First-principles data

When B at the Se position in ordered GeSe0.75S0.25 [P-1, no. 2] (ordered compound, not a random alloy, Wyckoff site 2i, 3 × Ge at d_avg = 2.56 Å) is calculated with r²SCAN+rVV10 (remark: this charge state isn't settled), the shortest B–Se separation, defect charge +3 is 2.01 Å, the boron displacement from the lattice site in the +3 charge state is 3.14 Å, the shortest B–Se separation, defect charge +1 is 2.09 Å, the boron displacement from the lattice site in the +1 charge state is 1.29 Å, the shortest B–Ge separation, defect charge -1 is 2.10 Å and the boron displacement from the lattice site in the -1 charge state is 0.28 Å. When B in an interstitial position in cristobalite-like GeSe2 [I-42d, no. 122] is calculated with r²SCAN+rVV10, the shortest B–Se separation, defect charge 0 is 1.91 Å and the shortest B–Se separation, defect charge -1 is 1.91 Å.